La<sub>2</sub>OSe<sub>2</sub> (Ibam, No. 72) by r²SCAN => heat of formation -2.9 eV atom⁻¹
Ti2Pd2GeSi (R3m) by HSE => calculated E<sub>g</sub> 1.0 eV
Mg<sub>4</sub>GeSe<sub>4</sub>S (Cm, No. 8) by TASK => electron effective mass 0.15 mₑ
K<sub>2</sub>TiRuF<sub>6</sub> (Fm-3m, No. 225) by GGA-PBEsol (remark: doubtful) => magnetic moment per atom 0.2 μ_B/atom
Ga<sub>2</sub>PAs (P3m1, No. 156) by HSE => calculated direct gap E<sub>g</sub>,dir 1.586 eV [lab value: GaP0.5As0.5 (alloy, F-43m): smallest direct gap 2.04 eV (polycrystal, 1e+17 carriers per cm³, 300 K, electroreflectance)]
As<sub>4</sub>O<sub>5</sub> (P2<sub>1</sub>/m, No. 11) by rVV10 => calculated E<sub>g</sub> 1.7 eV
Sc2Se2Te (R-3m) by MGGAC => calculated direct gap E<sub>g</sub>,dir 2.133 eV
rhombohedral BaBiO3 (R-3), +0.75% biaxial strain in the (11-20) plane by HSE (remark: doubtful: the cells may differ in a second way, such as a distortion that only some of them made, so their differences needn't come from the stated change) => calculated direct gap E<sub>g</sub>,dir 2.027 eV, E<sub>strain</sub> -0.523 meV atom⁻¹
MgHgS<sub>2</sub> (R-3m, No. 166), +1% biaxial strain parallel to (0001), zero out-of-plane strain by HSE => calculated direct gap E<sub>g</sub>,dir 3.075 eV
CsCl-type RhIn (Pm-3m, No. 221) by PBEsol+DMFT => maximum PM-phase persistent d-shell moment 0.088 μB, highest instantaneous on-site magnetic moment of the d electrons 1.142 μB, quasiparticle mass enhancement 1.139
RbZnLuBr6 (P312) by GGA-PBEsol => electron effective mass 0.54 mₑ
PN2F5 (Immm) by r²SCAN+D3(BJ) => electron effective mass 1.35 mₑ
BaScPd<sub>2</sub>Ga<sub>2</sub> (P-3m1, No. 164) by GGA-PBEsol => heat of formation -0.8 eV atom⁻¹
ScZn<sub>2</sub>GaAl (Imm2, No. 44) by r²SCAN => heat of formation -0.4 eV atom⁻¹
HfV<sub>5</sub>C<sub>3</sub>N<sub>3</sub> (P3m1, No. 156) by GGA-PBEsol => mean density of states in a window of roughly ±0.4 eV centred on E<sub>F</sub> 0.524 states/eV per atom, VRH shear modulus G 157.3 GPa, VRH-averaged elastic modulus E 403.2 GPa, elastic modulus C<sub>11</sub> 550.6 GPa, elastic modulus C<sub>12</sub> 168.8 GPa, elastic modulus C<sub>13</sub> 180.3 GPa
LaPtAs (I4<sub>1</sub>md, No. 109) by r²SCAN+rVV10 => volume per atom 22 A^3/atom